Computed values

Within r2SCAN meta-GGA, Rb₂Pb₂O₃ [R-3m] is found to have an electron band mass of 0.47 mₑ.